DFT results

Hole transport in monoclinic Ag2 Cd1 Se2 Si1 Te2 (space group C2, #5) was studied in r2SCAN+SOC (remark: The undoped crystal's own electrons and holes change the coefficient by 10 μV/K or more up to 10¹⁹ per cm³ at 900 K, and the second set's often at heavier doping and lower temperature too. Those values hang on the gap, and on giving electrons and holes the same relaxation time. r2SCAN usually makes a gap too narrow. HSE06 gives these bands a gap of 1.18 eV), where its Seebeck coefficient S at T = 600 K and doping concentration 1e+18 cm⁻³ equals 660 μV/K, its Seebeck coefficient S at T = 600 K and doping concentration 1e+19 cm⁻³ equals 465 μV/K, its Seebeck coefficient S at T = 600 K and doping concentration 1e+20 cm⁻³ equals 279 μV/K and its Seebeck coefficient S at T = 600 K and doping concentration 1e+21 cm⁻³ equals 116 μV/K.

monoclinic Br1 Cu1 Te2 (space group P21/c, #14) was studied in HSE06+SOC, where its σ/τ (undoped, 600 K) equals 4.2e-05 ×10¹⁸ per Ω m s and its σ/τ (undoped, 900 K) equals 0.0044 ×10¹⁸ per Ω m s.

Within r2SCAN+rVV10, K2NiVS4 (space group Fddd) (at 300 K) is found to have a lattice thermal conductivity κL of an individual 100 nm crystallite along the a axis of 1.7 W/(m K), a lattice thermal conductivity along the b axis within a single 100 nm grain of 0.58 W/(m K) and a phonon thermal conductivity in the c direction inside one 100 nm grain of 0.43 W/(m K).

monoclinic trivanadium tetrasulfide (V3S4) (space group C2/m, #12) was studied in r2SCAN, where its one-dimensional rms displacement of V atoms at 0 K equals 0.043 Å and its one-dimensional rms displacement of S atoms at 0 K equals 0.046 Å.

TlSn2Br5 (space group I4/mcm) was studied in r2SCAN+rVV10, where its constant-volume specific heat (Cv, 298 K) equals 0.234 J/g·K.

Within r2SCAN, Li2AlO(BO3) (space group P21/c) (at 300 K) is found to have a lattice thermal conductivity κL of an individual 100 nm crystallite along the a axis of 3.9 W/(m K), a lattice thermal conductivity along the b axis within a single 100 nm grain of 6.4 W/(m K) and a phonon thermal conductivity in the c direction inside one 100 nm grain of 4.7 W/(m K).

Within r2SCAN+SOC, hole transport in α-cadmium(II) chromate is found to have a Seebeck coefficient S at T = 900 K and doping concentration 1e+18 cm⁻³ of 766 μV/K, a Seebeck coefficient S at T = 900 K and doping concentration 1e+19 cm⁻³ of 568 μV/K, a Seebeck coefficient S at T = 900 K and doping concentration 1e+20 cm⁻³ of 373 μV/K and a Seebeck coefficient S at T = 900 K and doping concentration 1e+21 cm⁻³ of 200 μV/K.

Within r2SCAN+SOC, holes in SmRh3C (space group Pm-3m) (remark: The undoped crystal's own electrons and holes change the coefficient by 10 μV/K or more up to 10²⁰ per cm³ at 300 K, up to 10²¹ at 600 K and up to 10²¹ at 900 K, and the second set's often at heavier doping and lower temperature too. Those values, of which some even have their sign reversed, hang on the overlap, and on giving electrons and holes the same relaxation time. r2SCAN can close a real gap. In the DFT code and without spin-orbit coupling, HSE06 gives these bands no gap) is found to have a Seebeck coefficient S at T = 600 K and doping concentration 1e+18 cm⁻³ of -12 μV/K, a Seebeck coefficient S at T = 600 K and doping concentration 1e+19 cm⁻³ of -12 μV/K, a Seebeck coefficient S at T = 600 K and doping concentration 1e+20 cm⁻³ of -12 μV/K and a Seebeck coefficient S at T = 600 K and doping concentration 1e+21 cm⁻³ of 3 μV/K.

Within HSE06+SOC, mobile electrons in tetragonal Na1 P1 Pd1 S4 (space group I4/mcm, #140) is found to have a maximum PF/τ at 300 K of 15 ×10¹⁰ W/(m K² s), a maximum PF/τ at 600 K of 36 ×10¹⁰ W/(m K² s) and a maximum PF/τ at 900 K of 54 ×10¹⁰ W/(m K² s).

Hole transport in monoclinic BIT (Bi4Ti3O12) (space group Cc, #9) was studied in r2SCAN+SOC (remark: The holes are so heavy that they may hop rather than move in bands, which the calculation assumes), where its Seebeck coefficient S at T = 900 K and doping concentration 1e+18 cm⁻³ equals 798 μV/K, its Seebeck coefficient S at T = 900 K and doping concentration 1e+19 cm⁻³ equals 599 μV/K, its Seebeck coefficient S at T = 900 K and doping concentration 1e+20 cm⁻³ equals 401 μV/K and its Seebeck coefficient S at T = 900 K and doping concentration 1e+21 cm⁻³ equals 202 μV/K.

Within r2SCAN+U, monoclinic Cr1 Mn5 O8 (space group C2/m, #12) (at 600 kelvin) is found to have a lattice thermal conductivity κL of an individual 100 nm crystallite along the a axis of 4.1 W/(m K), a lattice thermal conductivity along the b axis within a single 100 nm grain of 4.9 W/(m K) and a phonon thermal conductivity in the c direction inside one 100 nm grain of 5.1 W/(m K).

Within r2SCAN, cubic Mn4 N12 O1 P6 (space group I-43m, #217) (remark: without LO-TO splitting) is found to have a maximum zone-center phonon frequency (no LO-TO splitting) of 1133 cm⁻¹.

stannite CZSiS (space group I-42m, #121) (at 300 kelvin) was studied in r2SCAN, where its phonon thermal conductivity equals 7.7 W/(m K), its lattice thermal conductivity without isotope scattering equals 7.7 W/(m K), its phonon thermal conductivity κph in grains of size 100 nm equals 3.1 W/(m K), its thermal diffusivity α (lattice only) equals 3.8 mm²/s, its isochoric heat capacity Cv equals 2.03 MJ/(m³ K) and its heat-capacity-weighted anharmonic linewidth-to-frequency ratio in percent equals 2.3.

Within r2SCAN+SOC, mobile electrons in monoclinic Ca1 Se6 Sr5 (space group C2/m, #12) is found to have a Seebeck coefficient S at T = 600 K and doping concentration 1e+18 cm⁻³ of -581 μV/K, a Seebeck coefficient S at T = 600 K and doping concentration 1e+19 cm⁻³ of -384 μV/K, a Seebeck coefficient S at T = 600 K and doping concentration 1e+20 cm⁻³ of -195 μV/K and a Seebeck coefficient S at T = 600 K and doping concentration 1e+21 cm⁻³ of -55 μV/K.

Electrons in CuGeON (space group Pmc21) was studied in HSE06+SOC, where its maximum PF/τ at 300 K equals 6.0 ×10¹⁰ W/(m K² s), its maximum PF/τ at 600 K equals 20 ×10¹⁰ W/(m K² s) and its maximum PF/τ at 900 K equals 38 ×10¹⁰ W/(m K² s).

Within r2SCAN+U, triclinic Ca2 Cr3 O8 (space group P-1, #2) (at 300 kelvin) is found to have a frequency at which the normalised accumulated lattice thermal conductivity reaches 50% of 78 cm⁻¹ and a frequency at which the normalised accumulated lattice thermal conductivity reaches 90% of 202 cm⁻¹.

Hole transport in triclinic As1 Ca1 O3 (space group P-1, #2) was studied in HSE06+SOC, where its Seebeck coefficient S at T = 900 K and doping concentration 1e+18 cm⁻³ equals 784 μV/K, its Seebeck coefficient S at T = 900 K and doping concentration 1e+19 cm⁻³ equals 586 μV/K, its Seebeck coefficient S at T = 900 K and doping concentration 1e+20 cm⁻³ equals 387 μV/K and its Seebeck coefficient S at T = 900 K and doping concentration 1e+21 cm⁻³ equals 188 μV/K.

Within r2SCAN, monoclinic Gd1 O9 Ta3 (space group C2/m, #12) is found to have an rms displacement of Gd along the a axis at 298 K of 0.081 Å, a root-mean-square displacement of gadolinium atoms along b at 298 K of 0.064 Å, a root mean square atomic displacement (Gd, ∥ c, 298 K) of 0.062 Å, an rms displacement of Ta along the a axis at 298 K of 0.054 Å, a root-mean-square displacement of tantalum atoms along b at 298 K of 0.057 Å and a root mean square atomic displacement (Ta, ∥ c, 298 K) of 0.055 Å.

triclinic calcium pyroniobate (Ca2Nb2O7) (space group P-1, #2) was studied in r2SCAN, where its wavenumber of the most intense infrared band equals 695 cm⁻¹, its infrared intensity IIR of the strongest IR-active phonon equals 1575 km/mol, its total infrared intensity equals 9258 km/mol and its maximum polar-mode LO frequency ωLO equals 891 cm⁻¹.

Within r2SCAN+rVV10, monoclinic Ba2 Ca1 Se4 Sr1 (space group P2/m, #10) (at 300 kelvin) is found to have a third-order anharmonic force in classically sampled thermal configurations as a percent of the harmonic force of 18, a four-phonon share of heat-carrying phonon scattering in per cent of 10 and a wave-like tunneling share of κL in percent of 3.

BaCu2O4 (space group I41/a) was studied in r2SCAN, where its Raman shift of the strongest line equals 441 cm⁻¹, its percentage of the total Raman spectral area in the strongest line equals 24, its absolute Raman scattering efficiency of the strongest line equals 2100 ×10⁻⁹ per cm per sr, its summed Raman efficiency ΣS_i (all peaks) equals 9000 ×10⁻⁹ per cm per sr and its isotropic average of the electronic dielectric tensor equals 8.25.

Within r2SCAN, Chevrel-phase Mo3Se4 (at 300 kelvin) is found to have a frequency at which the normalised accumulated lattice thermal conductivity reaches 50% of 30 cm⁻¹ and a frequency at which the normalised accumulated lattice thermal conductivity reaches 90% of 61 cm⁻¹.

Within HSE06+SOC, holes in MgCdTeSe (space group I212121) is found to have a largest ratio of power factor to scattering time at 300 K with a thermopower of at least 100 μV/K in magnitude of 7.1 ×10¹⁰ W/(m K² s).

Within r2SCAN+SOC, hole transport in orthorhombic potassium orthonitrate (K3NO4) (space group Pnma, #62) (remark: The holes are so heavy that they may hop rather than move in bands, which the calculation assumes) is found to have a Seebeck coefficient S at T = 900 K and doping concentration 1e+18 cm⁻³ of 898 μV/K, a Seebeck coefficient S at T = 900 K and doping concentration 1e+19 cm⁻³ of 700 μV/K, a Seebeck coefficient S at T = 900 K and doping concentration 1e+20 cm⁻³ of 501 μV/K and a Seebeck coefficient S at T = 900 K and doping concentration 1e+21 cm⁻³ of 302 μV/K.